DFT results

| Formula | Symmetry | Theory | Result |
|---|---|---|---|
| ScPd6Cu | Fm-3m | r2SCAN | mean Bader charge (Sc) 1.66 e; mean Bader charge (Pd) -0.33 e; mean Bader charge (Cu) 0.32 e |
| Au1 Li2 O2 V1 | #164 | r2SCAN | mean Bader charge (Li) 0.88 e; mean Bader charge (Au) -0.71 e; mean Bader charge (V) 1.79 e; mean Bader charge (O) -1.42 e |
| BaCaAu4Sn2 | R-3m | r2SCAN | mean Bader charge (Ba) 1.35 e; mean Bader charge (Ca) 1.40 e; mean Bader charge (Au) -0.86 e; mean Bader charge (Sn) 0.34 e |
| F1 K3 O4 Ru1 | #140 | r2SCAN | mean Bader charge (K) 0.87 e; mean Bader charge (Ru) 2.04 e; mean Bader charge (O) -0.95 e; mean Bader charge (F) -0.88 e |
| Br6 K1 Pd1 Tl1 | #5 | r²SCAN+rVV10 | mean Bader charge (K) 0.86 e; mean Bader charge (Tl) 1.13 e; mean Bader charge (Pd) 0.52 e; mean Bader charge (Br) -0.42 e |
| Ba2Rh3InSn4 | P-4m2 | r2SCAN | mean Bader charge (Ba) 1.25 e; mean Bader charge (Rh) -0.93 e; mean Bader charge (In) 0.06 e; mean Bader charge (Sn) 0.06 e |
| Ag1 In6 Sr1 | #123 | r2SCAN | mean Bader charge (Sr) 1.41 e; mean Bader charge (Ag) -0.55 e; mean Bader charge (In) -0.14 e |
| Ca1 Mn1 O1 Se1 | #36 | r2SCAN | mean Bader charge (Ca) 1.54 e; mean Bader charge (Mn) 1.25 e; mean Bader charge (O) -1.43 e; mean Bader charge (Se) -1.37 e |
| ordered Sr0.5Ca0.5GaSn | #194 | r2SCAN | mean Bader charge (Sr) 1.33 e; mean Bader charge (Ca) 1.40 e; mean Bader charge (Ga) -0.46 e; mean Bader charge (Sn) -0.90 e |
| Ag2 Br8 Pb3 | #12 | r²SCAN+rVV10 | mean Bader charge (Ag) 0.48 e; mean Bader charge (Pb) 1.20 e; mean Bader charge (Br) -0.57 e |
| Ge2 Sn2 Sr1 | #164 | r2SCAN | mean Bader charge (Sr) 1.41 e; mean Bader charge (Sn) 0.10 e; mean Bader charge (Ge) -0.81 e |
| C13H15NO5 | P-1 | r²SCAN+rVV10 | mean Bader charge (C) 0.40 e; mean Bader charge (H) 0.14 e; mean Bader charge (O) -1.23 e; mean Bader charge (N) -1.15 e |